Calculated properties

Formula, Space group, Case, Theory, Linear expansion coefficient α at 300 K from MD with a DFT-corrected force field [ppm/K]
tetragonal NbP (niobium phosphide), No. 109, temperature: 1600, "PET-MAD corrected by r2SCAN, by classical dynamics at 300 K", 6.6